{"compound": "Ti2InC MAX phase", "system": "spin-orbit: if heavy", "lab value": "resistivity 20 μΩ cm (300 K)", "method": "phonons alone in r2SCAN, at 300 K", "phonon-limited electrical resistivity at 300 K [μΩ-cm]": 11.87, "electron MFP at 300 K (r²SCAN, incl. SOC correction if any) [nm]": 18.3}